{"compound": "SnRhZrLi", "space_group": "F-43m, no. 216", "method": "HSE06", "E_f [eV per atom]": -0.95}
{"compound": "NbCuO3", "space_group": "C2/m, no. 12", "method": "HSE06", "theoretical energy band gap [eV]": 2.23, "observed": "band gap 2.0 eV (monoclinic)"}
{"compound": "Ga3Tl3Se4Te2", "system": "nanosheet", "method": "PBE0@PBE", "remark": "doubtful", "E_vac − E_VBM [eV]": 5.87}
{"compound": "CdPbSn2S4", "space_group": "Cmmm, no. 65", "method": "PBEsol", "polycrystalline shear modulus in the Voigt-Reuss-Hill approximation [GPa]": 26.24, "isotropic Young's modulus in the Voigt–Reuss–Hill (VRH) scheme [GPa]": 69.42, "Poisson's ratio (Voigt–Reuss–Hill average)": 0.323, "polycrystalline P-wave velocity [km s⁻¹]": 4.029, "transverse sound velocity v_t of the polycrystalline aggregate [km s⁻¹]": 2.060, "Debye temperature derived from elastic moduli [K]": 241.6}
{"compound": "Zn4PbGeO8", "space_group": "C2/m", "method": "PBEsol", "remark": "doubtful", "m_h* (harmonic average over directions) [mₑ]": 1.640}
{"compound": "ScHfCoNi", "space_group": "F-43m", "system": "+2.25% shear strain between [001] and [110]", "method": "HSE06", "DOS near E_F (about ±0.2 eV) [states/eV per atom]": 0.515, "mean Fermi velocity ⟨v_F⟩ [10⁵ m/s]": 5.360, "total energy per atom referenced to zero strain [meV atom⁻¹]": 1.601, "shear stress [GPa]": 1.434}
{"compound": "Cu5NiIr4", "space_group": "P3m1, no. 156", "method": "vdW-DF-C09", "DOS near E_F (about ±0.2 eV) [states/eV per atom]": 0.956, "spin polarisation of the electronic states near the Fermi level [%]": -4.13, "largest atomic spin magnetic moment [μB]": 0.448}
{"compound": "CoCu4Si2S7", "space_group": "C2, no. 5", "method": "MACE-MPA-0 (machine-learned potential)", "remark": "not the ground state", "minimum optical phonon frequency ω_min at the Γ point (imaginary modes negative) [cm⁻¹]": 73.85}
{"compound": "BiInSi2O7", "space_group": "C2, no. 5", "method": "r2SCAN", "theoretical smallest direct gap [eV]": 3.929}
{"compound": "BiInKCs", "space_group": "R3m, no. 160", "method": "PET-OMAD-S (machine-learned potential)", "remark": "without LO-TO splitting", "highest optical phonon frequency at Γ [cm⁻¹]": 144}
{"compound": "Co5CuAl6", "space_group": "Cmmm", "method": "HISS", "DOS near E_F (about ±0.4 eV) [states/eV per atom]": 0.244, "spin polarisation of the electronic states near the Fermi level [%]": -15.73, "largest atomic spin magnetic moment [μB]": 1.296}
{"compound": "TaScS4", "space_group": "P2/m, no. 10", "system": "+1.6% biaxial strain in the (100) plane", "method": "r2SCAN+D3(BJ)", "total energy per atom referenced to zero strain [meV atom⁻¹]": 5.560, "half-trace of the in-plane stress tensor (compression negative) [GPa]": 2.578}
{"compound": "LiIn3P2Te2", "space_group": "P-4m2", "method": "PBEsol", "crystal density [g/cm3]": 4.880, "mean nearest-neighbor separation [Å]": 2.613, "unit-cell parameter a [Å]": 4.269}
{"compound": "RhKGeS4", "space_group": "Imma, no. 74", "system": "on the lattice of AgRhGeS4", "method": "WC", "theoretical smallest direct gap [eV]": 1.347}
{"compound": "ordered Ba0.5Ca0.5Mg2Bi2", "space_group": "Cmme, no. 67", "method": "PET-MAD-S 1.6 (machine-learned potential)", "E_f [eV per atom]": -0.67}
{"compound": "Mn12La", "space_group": "I4/mmm, no. 139", "method": "PET-OMat-S (machine-learned potential)", "minimum optical phonon frequency ω_min at the Γ point (imaginary modes negative) [cm⁻¹]": 117.2}
{"compound": "Ga5Ru6P", "space_group": "Immm, no. 71", "method": "r2SCAN", "E_f [eV per atom]": -0.37}
{"compound": "rock-salt zirconium nitride", "space_group": "Fm-3m, no. 225", "system": "+2.25% shear strain between [001] and [110]", "method": "PBEsol", "theoretical energy band gap [eV]": 0.00, "observed": "unstrained ZrN (NaCl type, Fm-3m): band gap 0 eV (a metal, no gap)"}
{"compound": "C13H6F3I2N", "space_group": "P212121", "system": "at 2 GPa", "method": "r2SCAN", "theoretical smallest direct gap [eV]": 2.230}
{"compound": "Re4V3", "space_group": "R-3, no. 148", "method": "OFR2", "remark": "doubtful: it includes the strain energy of another functional's geometry", "E_f [eV per atom]": -0.33}
{"compound": "ordered Cs0.4Na0.2Li0.4Br", "space_group": "P1, no. 1", "system": "+3% uniaxial strain along [100], other dimensions held", "method": "GW (G₀W₀@r2SCAN)", "theoretical smallest direct gap [eV]": 6.761}
{"compound": "Co3PtCu3", "space_group": "Imm2", "method": "PET-OMat-S (machine-learned potential)", "polycrystalline shear modulus in the Voigt-Reuss-Hill approximation [GPa]": 60.67, "isotropic Young's modulus in the Voigt–Reuss–Hill (VRH) scheme [GPa]": 163.1, "Poisson's ratio (Voigt–Reuss–Hill average)": 0.344, "polycrystalline P-wave velocity [km s⁻¹]": 4.803, "transverse sound velocity v_t of the polycrystalline aggregate [km s⁻¹]": 2.343, "Debye temperature derived from elastic moduli [K]": 341.6}
{"compound": "WTiO5", "space_group": "C2/c, no. 15", "method": "PBEsol", "volume per atom [Å³ per atom]": 14.7}
{"compound": "MnPtCo2", "space_group": "Pmmm, no. 47", "method": "LDA", "remark": "not the ground state; doubtful", "minimum optical phonon frequency ω_min at the Γ point (imaginary modes negative) [cm⁻¹]": 138.7}
{"compound": "Ag4In3", "space_group": "I4mm", "method": "PBEsol", "theoretical energy band gap [eV]": 0.00}
{"compound": "YRh2GaPb", "space_group": "P4/nmm", "method": "HSE06", "remark": "doubtful: it relaxed to a cell whose proportions differ from the given one's by over 8%; without LO-TO splitting", "highest optical phonon frequency at Γ [cm⁻¹]": 243}
{"compound": "Nb3Mn5Co3Ga", "space_group": "P3m1", "method": "r2SCAN", "crystal density [g/cm3]": 8.922, "mean nearest-neighbor separation [Å]": 2.449, "unit-cell parameter a [Å]": 4.719, "c-axis length [Å]": 7.718, "average distance from the Ga site to its 16 nearest neighbors [Å]": 2.786}
{"compound": "Sr3C", "space_group": "Cmme, no. 67", "system": "at 1 GPa", "method": "HSE06", "DOS near E_F (about ±0.2 eV) [states/eV per atom]": 0.702}
{"compound": "RuPbO3", "space_group": "P2_1/m, no. 11", "method": "r2SCAN", "polycrystalline shear modulus in the Voigt-Reuss-Hill approximation [GPa]": 38.37, "isotropic Young's modulus in the Voigt–Reuss–Hill (VRH) scheme [GPa]": 100.2, "Poisson's ratio (Voigt–Reuss–Hill average)": 0.306, "polycrystalline P-wave velocity [km s⁻¹]": 3.932, "transverse sound velocity v_t of the polycrystalline aggregate [km s⁻¹]": 2.078}
{"compound": "Ca4TiN4", "space_group": "P-1", "system": "-3% uniaxial strain along [001]", "method": "r2SCAN", "d_max from Ti to its first coordination shell [Å]": 1.967, "⟨ε_⊥⟩ [%]": 1.072}
{"compound": "Y2AsP", "space_group": "P4/mmm", "method": "MS-B86bl", "DOS near E_F (about ±0.2 eV) [states/eV per atom]": 0.074}
{"compound": "Zr6CO2", "space_group": "P-31m, no. 162", "method": "HISS", "DOS near E_F (about ±0.2 eV) [states/eV per atom]": 0.552}